rhombohedral BaSnO₃ (barium tin oxide) (space group R3̄) by TM => computed band gap 2.87 eV; vs expt.: BaSnO3 (perovskite, Pm-3m): band gap 3.1 eV
monoclinic Ge₆Se₅Te (space group C2/m) by GGA-PBEsol => computed band gap 0.00 eV
monoclinic Ca₂SnF₈ (calcium tin fluoride) (space group C2/m), in the Sr₂SnF₈ lattice by r²SCAN => computed band gap 5.39 eV
orthorhombic Ca-Cu-Ag compound CaCuAg (space group Imma) by WC => computed band gap 0.00 eV
trigonal PbSiTeO₆ (space group P312), in the PbGeTeO₆ lattice by DD-PBE0 => computed band gap 4.07 eV
double perovskite Sr2AlTaO6 (space group Fm-3m), +1% biaxial strain in the (110) plane by r2SCANh => computed band gap 4.93 eV
CdHg2Se3 (space group Cmc21) by r²SCAN => computed band gap 0.00 eV
rhombohedral Cd₇Se₅Te₂ (space group R3m) by HSEsol => computed band gap 0.79 eV
Na2Fe2OTe2 (space group I4/mmm) by r²SCAN => computed band gap 0.00 eV
Al5P2AsSb2 (space group I-4m2) by r²SCAN => computed band gap 1.13 eV
hexagonal NaBC (space group P6₃/mmc) by HSEsol => computed band gap 1.64 eV
monoclinic FrCs₂K₃Br₆ (francium cesium potassium bromide) (space group C2/m) by HSE => computed band gap 5.32 eV
Ti2AlO (space group P63/mmc) by HSE12 => computed band gap 0.00 eV
rhombohedral ordered Ga₀.₇₅Al₀.₂₅P₀.₅Sb₀.₅ (space group R3m) by CAM-B3LYP+SOC => computed band gap 2.46 eV
VWCN (space group P3m1), -0.8% uniaxial strain along [11-20] by rev-vdW-DF2 => computed band gap 0.00 eV
orthorhombic ordered Cd₀.₄Zn₀.₆S₀.₄Se₀.₆ (space group Imm2), under biaxial strain of +1.5% in the (001) plane by HSE => computed band gap 2.04 eV